SrLiBi (P6₃/mmc, no. 194) was studied in mTASK, where its conduction-band effective mass equals 0.41 m₀.

MgNb₂O₆ (Amm2, no. 38) was studied in HISS (remark: doubtful), where its conduction-band effective mass equals 1.75 m₀.

SrMgNBr (R3̄m, no. 166) was studied in r²SCAN+D3(BJ), where its conduction-band effective mass equals 0.25 m₀.

Within DFT (r2SCAN), MgCd₄Se₅ (I4̄, no. 82) is found to have a conduction-band effective mass of 0.13 m₀.

InGaMo2O8 (P-3m1) was studied in DFT (r2SCAN) (remark: doubtful), where its conduction-band effective mass equals 2.29 m₀.

Within DFT-PBEsol, LiCd2InTe3Se (Cm) is found to have a conduction-band effective mass of 0.12 m₀.

LiAlS₂ (P6₃/mmc, no. 194) was studied in DFT (LDA), where its conduction-band effective mass equals 0.49 m₀.

Within r²SCAN+D3(BJ), InAl₄P₅ (Imm2, no. 44) (remark: doubtful) is found to have a conduction-band effective mass of 0.34 m₀.

Within r²SCAN+rVV10, Al₄NP₂As (Pm, no. 6) (remark: doubtful: the gap is so narrow that the bands may be inverted) is found to have a conduction-band effective mass of 0.19 m₀.

K₃SbS₃ (R3m, no. 160) was studied in DFT-PBEsol (remark: doubtful), where its conduction-band effective mass equals 0.76 m₀.

cubic antiperovskite K₃OBr was studied in DFT-PBEsol, where its conduction-band effective mass equals 0.34 m₀.

NaPt₂Te₃ (R3̄m, no. 166) was studied in r²SCAN+SOC, where its conduction-band effective mass equals 0.26 m₀.

Hf4N4At3Br (Fmm2) was studied in optB88-vdW, where its conduction-band effective mass equals 0.43 m₀.

Within hybrid DFT (HSE06), RbMg₄Sb₃ (P4/mmm, no. 123) is found to have a conduction-band effective mass of 0.36 m₀.

SrBe₂PAs (I4mm, no. 107) was studied in TM, where its conduction-band effective mass equals 0.61 m₀.

Within DFT-PBEsol, AgZnAsSe₄ (I4̄, no. 82) is found to have a conduction-band effective mass of 0.09 m₀.